First-principles data

tetragonal lanthanum orthoantimonate (LaSbO4) in I41/a | DFT-r2SCAN | volume 14.3 Å³/atom
C15 PuRu2, neutral V_Ru center, supercell size: 24 atoms | DFT-PBEsol | density of states within about 0.4 eV of the Fermi level 2.262 states/eV per atom | spin polarisation near the Fermi level 61.60 % | net spin moment of the cell 32.5 μB | largest spin moment on one atom 4.541 μB
trigonal BiSb11Te12 in P-3m1, mid pair | r2SCANh (remark: doubtful: it includes the strain energy of another functional's geometry) | interaction energy of the pair (negative for attraction) 0.001 eV
hexagonal Ti4C2PSe in P-6m2, (11-20)-oriented surface, 6.4 Å slab | SOGGA | work function 4.27 eV
hexagonal MgZr6Sn in P-6m2 | DFT-r2SCAN | lattice constant a 6.330 Å | lattice constant c 5.167 Å | density 6.393 g/cm³ | mean distance to the nearest neighbour 3.133 Å | mean distance from Zr to its 12 nearest neighbours 3.167 Å
hexagonal TiCo6P4 in P-6m2, S_P center (6-fold site), 1 of 12 replaced | DFT-r2SCAN | lattice constant a 6.450 Å | lattice constant c 3.367 Å | mean distance from the doped site to its 6 nearest neighbours 2.265 Å | change in volume per atom 0.237 %
orthorhombic V3CrAl5 in Imm2 | DFT-PBEsol (remark: doubtful: the cell and its end members may not have kept one structure) | energy of mixing from V4Al5 and Cr4Al5 in the I4/mmm structure 8.473 meV/atom
orthorhombic Cs2LiBi in Cmcm, neutral V_Bi center, 32-atom cell, μi = μi(pure element) | DFT (LDA) (remark: doubtful: it includes the strain energy of another functional's geometry) | defect formation energy 3.08 eV
rhombohedral LiErS2 in R-3m, (11-20)-oriented surface, 3.9 Å slab | DFT-HSE06 | calculated band gap 4.05 eV
trigonal CsGeSbBr6 in P312, (11-20)-oriented surface, 3.6 Å slab | HSEsol | calculated band gap 2.95 eV
Bi4S3O3 in Cc | DFT-r2SCAN (remark: doubtful: it includes the strain energy of another functional's geometry) | energy of formation -0.76 eV/atom
orthorhombic LaScC in Pmmn, neutral Sc_i center, supercell size: 36 atoms | DFT-HSE06 | density of states within about 0.4 eV of the Fermi level 0.553 states/eV per atom
cubic RhPdCuIn in F-43m, neutral V_In center, supercell size: 32 atoms | DFT (LDA) | density of states within about 0.4 eV of the Fermi level 0.695 states/eV per atom
tetragonal TiWPt2Si4 in P4/mmm | DFT-HSE06 | density of states within about 0.4 eV of the Fermi level 0.363 states/eV per atom
orthorhombic La2RhPdGe4 in Amm2 | DFT-PBEsol | density of states within about 0.2 eV of the Fermi level 0.478 states/eV per atom | shear modulus (Hill average) 43.59 GPa | Young's modulus (Hill average) 115.0 GPa | Poisson's ratio (Hill average) 0.319 | longitudinal speed of sound in a polycrystal 4.542 km/s | transverse speed of sound in a polycrystal 2.343 km/s
copper(II) niobate (CuNb2O6), thin (100)-oriented layer, roughly 11 angstroms thick, using the ordered phase's crystallographic axes, outermost oxygen atoms replaced by selenium | DFT-HSE06 | calculated band gap 0.00 eV
SrTaF7 in P21/m, (010) surface, 3.6 Å film | r2SCAN+rVV10+SOC | surface energy 0.48 J/m2
AgGaP2Se4S2 in C2 | MACE-MPA-0+D3(BJ) (machine-learned potential) | volume 22.5 Å³/atom
hexagonal tungstia in P6/mmm | SCAN+rVV10 | energy of formation -2.25 eV/atom; vs lab value: WO3 (monoclinic, P21/c): formation enthalpy = -842.7 kJ/mol (298 K)
Sr3Ca5 in Cmmm | DFT-PBEsol | density of states within about 0.4 eV of the Fermi level 1.269 states/eV per atom
Nb4AlC3 MAX phase, Mo_Nb center (3-fold site), 4.17% Mo substitution | DFT-r2SCAN | lattice constant a 3.142 Å | lattice constant c 24.19 Å | mean distance from the doped site to its 3 nearest neighbours 2.117 Å | change in volume per atom -0.377 %
monoclinic zinc tungsten oxide (ZnWO4) in P2/c, Sn_W center, 1 of 4 replaced | DFT-r2SCAN | calculated widest gap near the Fermi level 2.654 eV | calculated gap between filled and empty levels 0.388 eV
orthorhombic La3GeS2 in Immm | DFT (LDA) | density of states within about 0.2 eV of the Fermi level 0.366 states/eV per atom
rhombohedral NiGeO3 in R-3, (0001)-oriented surface, 13.6 Å slab | HISS | ionization energy 7.02 eV
InAl5N4P2 in Cm, Ge substituting for Al (site 3 of 5), 1 in 15 | DFT (LDA) (remark: doubtful: it includes the strain energy of another functional's geometry) | substitution energy 2.18 eV
hexagonal BaAlGe in P-6m2, neutral V_Ba center, supercell size: 24 atoms | DFT (LDA) | density of states within about 0.4 eV of the Fermi level 0.478 states/eV per atom
tetragonal MoCoRhCu in I-4m2 | DFT-r2SCAN | density 10.54 g/cm³ | mean distance to the nearest neighbour 2.596 Å | mean distance from Rh to its 12 nearest neighbours 2.617 Å | mean distance from Co to its 12 nearest neighbours 2.617 Å
triclinic Ta2Mo2C3 in P-1 | HSE12s+SOC | density of states within about 0.4 eV of the Fermi level 0.319 states/eV per atom
tetragonal Co2ZnAl3 in P4/mmm, (101)-oriented surface, 10.9 Å slab | HSEsol | density of states within about 0.2 eV of the Fermi level 0.286 states/eV per atom | spin polarisation near the Fermi level -2.85 % | largest spin moment on one atom 1.760 μB
orthorhombic Ca4NAsTe in Cmcm, P_As center, 1 of 4 replaced | DFT-PBEsol | substitution energy 0.22 eV
PrFe2Si2 in I4/mmm | DFT-r2SCAN (remark: doubtful: it relaxed to a cell whose proportions differ from the given one's by over 8%) | calculated band gap 0.00 eV
monoclinic In3GaAl2Sb6 in P2, neutral V_In center (site 1 of 2), supercell size: 24 atoms | DFT-PBEsol | calculated gap between filled and empty levels 0.000 eV